Simulation summary

r2SCAN predicts that a Zn atom (bonded to 4 O; 3.44 Å from the defect) at an O vacancy holding two H (charge 0; as two H on metals; the missing O was bonded to 2 In and 1 Zn; nearest metals In at 2.0 Å, In at 2.1 Å, Zn at 2.2 Å, Ga at 2.9 Å and Zn at 3.3 Å) in a-InGaZnO₄ obtained at a quenching rate of 3 K ps⁻¹ (remark: such values missed their lab check; a learned potential made the glass) has a ⁶⁷Zn NMR quadrupolar coupling parameter C_Q of 35.9 MHz and an electric field gradient asymmetry parameter of 0.82.

transition-state theory on HSE06-D3(BJ)//r2SCAN+rVV10 gives the reaction OH* + pyrrole → NC4H4* + H2O on OH-terminated amorphous SiO₂ (4.1 OH nm⁻²) (cell footprint 1.45 nm², gas pressure set to 10 Pa) (remark: r2SCAN+rVV10 missed its lab check on sticking probabilities; an approximate top, which may be no true saddle; one patch of a glass that a learned potential made; the adsorbed and transition states count from slightly different forms of the surface; the slab has a lower form) an Arrhenius E_a of the reaction from the adsorbed state at 250 °C of 1.67 eV and a log10 of the rate constant from the adsorbed state in s⁻¹ at 250 °C of -4.4.

r2SCAN predicts that nitrogen in an interstitial position (Nᵢ) in baddeleyite-type HfO₂ (charge +3, C1 symmetry, local vibrational mode: the 2nd highest of 3, mainly a stretch of O-N) has a proportion of the vibrational mode's kinetic energy localised on the nitrogen of the defect of 0.63, a fraction of the mode's kinetic energy on one O atom 1.28 Å from the defect N atom of 0.33 and a fraction of the mode's kinetic energy on one O atom 1.26 Å from the defect N atom of 0.03.

ωB97M-V//r2SCAN+rVV10 gives the etch step (*Si)2(*SiH)SiF + HF(g) + HF(g) → (*Si)2SiF2 + *SiH2 + HF(g) (HF breaking the Si-Si dimer bond, with a second HF as the proton's relay) on Si(100)-(2×1), with one H on each dimer atom (1.18 nm² cell) (remark: not checked against measurements) a total binding energy of the two co-adsorbed molecules before reaction (negative if bound) of -0.67 eV and an energy of the separated products relative to the separated reactants, at the most favourable site found of -1.64 eV.

LAK on r2SCAN geometries gives an O atom (bonded to 1 In and 2 Ga; 3.16 Å from the defect) at an O vacancy (charge 0; the missing O was bonded to 2 In and 1 Ga; nearest metals Ga at 1.6 Å, In at 1.9 Å, In at 2.4 Å, Ga at 3.0 Å and Ga at 3.4 Å) in amorphous In-Ga-O with In:Ga = 1:2 (remark: such values missed their lab check; a learned potential made the glass) a C_Q (e²qQ/h) of ¹⁷O of 4.59 MHz.

transition-state theory on HSE06-D3(BJ)//r2SCAN+rVV10 with a CCSD(T) cluster correction predicts that the reaction SiH2Cl2(g) → SiHCl2* + H* (dissociative adsorption) at two bonded surface atoms (bare Ge and bare Ge) on otherwise H-covered Si(110) (1.25 nm² cell) (remark: r2SCAN+rVV10 missed its lab check on barriers) has a log10 of the reaction rate per free site in s⁻¹ from the gas at 1 Torr and 400 °C of -2.0, a log10 of the reaction rate per free site in s⁻¹ from the gas at 1 Torr and 600 °C of -1.2, a log10 of the reaction rate per free site in s⁻¹ from the gas at 1 Torr and 800 °C of -0.7, a log10 of the reaction rate per free site in s⁻¹ from the gas at 1 Torr and 1000 °C of -0.3, a log10 of the rate constant in s⁻¹ from the adsorbed state at 400 °C of 5.9 and a log10 of the rate constant in s⁻¹ from the adsorbed state at 600 °C of 7.2.

rev-vdW-DF2 gives ring opening of adsorbed cyclo[CCCCH(O)CH] to CCHCH(O)CC* on Ru(10-15) (remark: this method missed its lab check) a transition-state energy relative to the adsorbed reactant of 0.72 eV.

PBE0-D3(BJ)//ωB97X-D3(BJ) gives the gas-phase dissociative electron attachment e⁻ + Si(NMe2)(OMe)2 → Si(OMe)2 + NMe2⁻ (remark: not checked against measurements) a thermochemical threshold at 0 K of 1.57 eV.

r2SCAN ΔSCF on r2SCAN+rVV10 geometries gives a surface Mo atom (bonded to 10 Mo, and to N of the adsorbate; 0.1 Å above the adsorbate-free surface's top heavy atom) beside intact adsorbed SiMe3(NEt2) on adsorbate-free Mo (110) facet (at a coverage of 0.89/nm²) (remark: its lab check passed, but had no case like this) a Mo 3d5/2 binding energy (referenced to the Fermi level, calibrated to one measured line) of 227.79 eV, a XPS chemical shift of Mo 3d5/2 from the substrate component of -0.11 eV, an initial-state contribution to the Mo 3d5/2 core-level shift relative to the substrate peak of 0.06 eV and a final-state contribution to the Mo 3d5/2 core-level shift relative to the substrate peak of -0.17 eV.

HSE06 predicts that Nb_Mo in free-standing monolayer Janus 2H-MoSSe (remark: such values missed their lab check) has an E(+/0) - E_VBM of -0.16 eV, an E_CBM - E(+/0) of 2.27 eV, an ε(+1/0) − E_vac of -6.23 eV, an E(0/-) - E_VBM of 0.64 eV, an E_CBM - E(0/-) of 1.46 eV and an ε(0/-1) − E_vac of -5.42 eV.